Simulation summary

V_O + 2F defect close to the SiO2/GaN(1-100) interface, 0.7 Å into the amorphous SiO2 from interface 1 by r²SCAN (remark: one site in one model; not checked against measurements) -> binding energy (positive if bound) relative to 2 separate atoms of interstitial F 3.2 Å into the amorphous SiO2 (Fermi level at the VBM of GaN) 6.85 eV, binding energy (positive if bound) relative to 2 separate atoms of interstitial F 3.2 Å into the amorphous SiO2 (Fermi level at mid-gap of GaN) 4.63 eV, binding energy (positive if bound) relative to 2 separate atoms of interstitial F 3.2 Å into the amorphous SiO2 (Fermi level at the CBM of GaN) 2.27 eV